DFT results

At the PET-OMAD-S (machine-learned potential) level, Hf5Ga2C3 (space group R-3m) (at 12 GPa) shows a min. optical phonon freq. at Γ (imag. as negative) of 53.44 cm^-1.
According to r²SCAN, BaCa3O4 (space group P4/mmm) has a min. optical phonon freq. at Γ (imag. as negative) of -203.6 cm^-1.
At the r²SCAN level, tetragonal silver gallium sulfide ((110) biaxial strain, ε = +1.5%) shows a min. optical phonon freq. at Γ (imag. as negative) of 35.39 cm^-1.
At the HSE12 level, Ag2Pd3Zn (space group P4/mmm) (remark: doubtful: it relaxed to a cell whose proportions differ from the given one's by over 8%) shows a min. optical phonon freq. at Γ (imag. as negative) of 84.10 cm^-1.
At the GGA-PBEsol level, Ti₂Pt₂NiCuZn₂ (space group P4̄m2) shows a min. optical phonon freq. at Γ (imag. as negative) of 45.20 cm^-1.
According to GGA-PBEsol, Ca₂PtIn (space group P4/mmm) has a min. optical phonon freq. at Γ (imag. as negative) of 68.13 cm^-1.
According to HSE, thallium(I) iodate (TlIO₃) (space group R3m) has a min. optical phonon freq. at Γ (imag. as negative) of 39.64 cm^-1.
According to HSE, K3Bi3Te2SSe3 (space group Cm) has a min. optical phonon freq. at Γ (imag. as negative) of 31.05 cm^-1.
At the PET-OMat-S (machine-learned potential) level, Fe₅Al₄Si (space group P4/mmm) shows a min. optical phonon freq. at Γ (imag. as negative) of 105.0 cm^-1.
According to GGA-PBEsol, Mg2SnSiAs4 (space group I-4) has a min. optical phonon freq. at Γ (imag. as negative) of 62.90 cm^-1.
According to r²SCAN, MgCd4Se5 (space group R3m) has a min. optical phonon freq. at Γ (imag. as negative) of 24.85 cm^-1, an orientation-averaged phonon thermal conductivity at 300 K of 6.343 W/(m K), a lattice thermal conductivity κ_⊥ (normal to c) at 300 K of 6.921 W/(m K) and a directionally averaged lattice thermal conductivity at 300 K without isotope scattering of 6.497 W/(m K).
At the GGA-PBEsol level, BaCu2GeS3Se (space group P1) (+1% biaxial strain in the (100) plane) shows a min. optical phonon freq. at Γ (imag. as negative) of 33.55 cm^-1.
According to GGA-PBEsol, hexagonal beryllium nitride ((0001) biaxial strain, ε = +2.4%) has a min. optical phonon freq. at Γ (imag. as negative) of 189.6 cm^-1.
At the GGA-PBEsol level, In₄NAs₃ (space group P3m1) shows a min. optical phonon freq. at Γ (imag. as negative) of 31.49 cm^-1.
At the r2SCAN+rVV10 level, W₂TiMoSe₈ (space group Pmm2) (shear strain of +1.5% between the [010] and [100] directions) shows a min. optical phonon freq. at Γ (imag. as negative) of 21.51 cm^-1.
At the r²SCAN level, zinc hexafluorotitanate (ZnTiF₆) (space group Fm3̄m) shows a min. optical phonon freq. at Γ (imag. as negative) of -44.04 cm^-1, a mean high-frequency relative permittivity of 2.367, a directionally averaged long-wavelength refractive index of 1.538 and a Δn (n_e − n_o) of 0.000.
At the GGA-PBEsol level, MgPdZn (space group Amm2) shows a min. optical phonon freq. at Γ (imag. as negative) of 90.38 cm^-1, a total EPC strength λ of 0.250 and a mean free path of electrons at 300 K of 16.64 nm.
According to GGA-PBEsol, HgInAt₄ (space group I4̄) has a min. optical phonon freq. at Γ (imag. as negative) of -28.90 cm^-1.
According to GGA-PBEsol, La₄Sc₂O₉ (space group P3m1) has a min. optical phonon freq. at Γ (imag. as negative) of 51.09 cm^-1, a mean high-frequency relative permittivity of 5.064, a directionally averaged long-wavelength refractive index of 2.250 and a Δn (n_e − n_o) of -0.046.
According to r²SCAN, TiFeNiAl (space group F-43m) (+1.5% biaxial strain in the (001) plane) has a min. optical phonon freq. at Γ (imag. as negative) of 210.2 cm^-1.
According to r²SCAN, Nb₂Pt₃ (space group I4/mmm) has a min. optical phonon freq. at Γ (imag. as negative) of 68.92 cm^-1.
At the HSE level, palladium ditelluride (PdTe₂) (space group P3̄m1) shows a min. optical phonon freq. at Γ (imag. as negative) of 63.63 cm^-1.
According to EAM (force field), TiAg (space group Pmma) (+1.2% biaxial strain in the (010) plane) has a min. optical phonon freq. at Γ (imag. as negative) of 60.49 cm^-1.
At the HSEsol level, NiSn (space group P6₃/mmc) (-1.5% axial strain in the [0001] direction) shows a min. optical phonon freq. at Γ (imag. as negative) of 142.9 cm^-1.
According to HSE, Nb2Re3 (space group C2/m) has a min. optical phonon freq. at Γ (imag. as negative) of 119.6 cm^-1.
According to r²SCAN, SrMgSb (space group I4/mmm) (under an applied pressure of 8 GPa) has a min. optical phonon freq. at Γ (imag. as negative) of 72.87 cm^-1.
At the r²SCAN level, Cd₄SSeTe₂ (space group R3m) (biaxially strained by +1% in the (0001) plane, cell otherwise fixed) shows a min. optical phonon freq. at Γ (imag. as negative) of 25.02 cm^-1.
At the HSE level, WRu₃Al₂ (space group P4/mmm) ((100) biaxial strain, ε = +2%) shows a min. optical phonon freq. at Γ (imag. as negative) of 106.2 cm^-1.
According to GGA-PBEsol, Ag₂HgSnS₃Se (space group Cm) (+2% strain along [010], no Poisson relaxation) has a min. optical phonon freq. at Γ (imag. as negative) of 25.55 cm^-1.
According to GGA-PBEsol, Ta2NbWRu2 (space group Cmmm) (+3% uniaxial strain along [001]) has a min. optical phonon freq. at Γ (imag. as negative) of 99.63 cm^-1.
According to GGA-PBEsol, NaGaSe₂ (space group P3̄m1) has a min. optical phonon freq. at Γ (imag. as negative) of 105.5 cm^-1.
According to PET-OMat-S (machine-learned potential), Ta₃V₂CN₄ (space group P6̄m2) has a min. optical phonon freq. at Γ (imag. as negative) of 81.76 cm^-1.